| formula | symmetry | method | result |
|---|---|---|---|
| ordered SrAu2Ga0.5Al1.5 | P-4m2, #115 | r²SCAN | second-order elastic constant C11 129 GPa; second-order elastic constant C12 38.6 GPa; second-order elastic constant C13 71.4 GPa; second-order elastic constant C33 111 GPa; second-order elastic constant C44 31.4 GPa; second-order elastic constant C66 22.0 GPa |
| Hf5Rh4Pd | P4/mmm | r²SCAN | CIELAB lightness 73; a* 17; CIELAB b* (+ yellow, − blue) 24; chroma C* 29 |